Computed values

1. Li2HF in R-3m: HSE06 calculated band gap 6.10 eV